First-principles data

With r2SCAN, we obtain for Ru2Ir2Si3P (P21/c) a formation energy of -0.66 eV per atom.